Calculated properties

Task: estimate the r2SCAN molecular dynamics result for one impact of a neutral 50 eV Ar atom on initially adsorbate-free p(2×2) asymmetric-dimer Si(100) slab with F added at an areal density of 13.5 nm⁻² (incident at 30° from the normal, on a line that passes 1.53 Å from F 1.0 Å above the top and 1.74 Å from F 0.9 Å above the top, slab at 0 K, depths below the host's highest atom, negative above it) (remark: one trajectory, not a mean).
Answer: ΔPE at 0.8 fs -0.01 eV, ΔPE at 5 fs 0.08 eV, ΔPE at 9.2 fs 0.78 eV, ΔPE at 13.5 fs 3.14 eV, ΔPE at 17.9 fs 4.59 eV and ΔPE at 22.3 fs 4.86 eV

Task: estimate the binary-encounter-Bethe (BEB) theory on G0W0 levels//ωB97X-D3(BJ) result for gaseous BeMe2 (name: dimethylberyllium) (remark: not checked against measurements).
Answer: electron energy E_max at peak ionization cross section 68 eV

Q: What does DFT-LDA give for Pca2_1 ZrO2:(La,Sc) with 6.25% La and 6.25% Sc on the cation sublattice and 3.12% charge-compensating V_O on the O sublattice (stress-free, one quasi-random Zr28La2Sc2O62 cell, single domain, axis 1 the long one and 3 along the polarization as counted from fluorite) (remark: not checked against measurements; a more distorted form of the stress-free polar phase is lower)?
A: The piezoelectric constant e33 is -1.50 C/m², the piezoelectric constant e31 is -0.27 C/m², the piezoelectric constant e32 is -1.45 C/m², the piezoelectric constant e15 is 0.04 C/m² and the piezoelectric constant e24 is 0.77 C/m².

Q: What does r2SCAN+rVV10 + harmonic transition-state theory on rescaled r2SCAN geometries and vibrations give for S_{i} migration in RuO2 (space group #136) (in the fastest direction, nearly isotropic, under 1 bar of S2, as if the solution stayed dilute and no compound formed) (remark: not checked against measurements; run without spin, though r2SCAN would give the crystal moments; a lower path may have been missed)?
A: The log10 P (permeability in atoms/m/s, T = 100 °C) is -42.5, the log10 P (permeability in atoms/m/s, T = 400 °C) is -16.0 and the log10 P (permeability in atoms/m/s, T = 800 °C) is -3.6.

Task: estimate the HSE result for an interstitial tungsten atom in monoclinic HfO2 (space group #14) (net spin 0 μB at charge +4 and 1 μB at charge +3) (remark: the spin is unsure; a lower electronic state was found; an unsure charge correction; such values missed their lab check).
Answer: reorganization energy in charge state +4, from the optimized geometry of charge state +3 0.99 eV, electron–phonon coupling strength (Huang–Rhys factor) in charge state +4, from the geometry of charge state +3 25, ħΩ (charge +4, +4/+3 configuration coordinate) 33 meV, reorganization energy in charge state +3, from the optimized geometry of charge state +4 0.98 eV, electron–phonon coupling strength (Huang–Rhys factor) in charge state +3, from the geometry of charge state +4 25 and ħΩ (charge +3, +4/+3 configuration coordinate) 32 meV

Task: estimate the r2SCAN+rVV10 result for an interstitial nickel atom in As2Se3 (space group #12).
Answer: nearest-neighbor Ni-As distance (charge state +2) 2.42 Å

Q: What does harmonic transition-state theory on RPBE//rev-vdW-DF2 give for CH3CCH2(ads) → CH3CCH(ads) + H(ads) on Ti5Si3(0001) with mixed Si/Ti termination (remark: the program warned about an electronic state; no saddle, as the path falls straight to the products)?
A: The log10 kb (s⁻¹ per site, unit coverages) at 300 °C is -3.4.

Q: What does RPBE//rev-vdW-DF2 give for Al(CH3CH(CH2)CH3)3 adsorbed on Al-terminated RuAl(100) precovered with 1.2 dmbd per nm² (1.61 nm² cell, dmbd: 2,3-dimethylbutadiene) (remark: the same calculation in rev-vdW-DF2 missed its lab check on clean surfaces; it binds differently on the clean surface)?
A: The ΔE_ads relative to the clean surface (positive = weaker adsorption) is 0.53 eV.

Q: What does r²SCAN give for O substituting for N at the Σ3 (111)[1-10] symmetric tilt grain boundary in rock-salt TiN (one solute atom per 0.70 nm²) (remark: not checked against measurements)?
A: The minimum segregation energy over all sites, relative to a substitutional site in bulk TiN (negative if bound) is -0.09 eV.

Task: estimate the r2SCAN+rVV10 result for a free-standing (001) slab of polar orthorhombic (Pca21) HfO2 with 6 cation layers (polar axis c, 1×2 cell, with 2 × (OH⁻ added on the positive face and H⁺ added on the negative face), doped with 1 Mg for Hf and 1 O vacancy per 52 Å² cell, dopants in the outermost cation layer at the polarization's negative face) (remark: this method missed its lab check; the doped film is only metastable with the dopants in the middle; includes a lasting rearrangement of the host with the dopants in the middle; includes a rearrangement of a face with the dopants in the middle).
Answer: dopant segregation energy referenced to the mid-film site, negative when segregation is favored -0.737 eV per Mg

Task: estimate the GGA-PBEsol result for a single Ag atom adsorbed on clean GaAs(110) (remark: the same calculation in r2SCAN+rVV10 missed its lab check on metal adatoms).
Answer: Eb of the adatom relative to the free atom (negative = bound) -1.883 eV

Task: estimate the RPBE//rev-vdW-DF2 result for Ru(dmpd)2* → Ru(CH3C(CH)CHC(CH2)CH3)(dmpd)* + H* on Ru(0001) with 7.5 CO nm⁻² preadsorbed (1.59 nm² cell, dmpd: 2,4-dimethylpentadienyl) (remark: any barrier to entering the layer is left out).
Answer: saddle-point energy with respect to the gaseous reactant 3.69 eV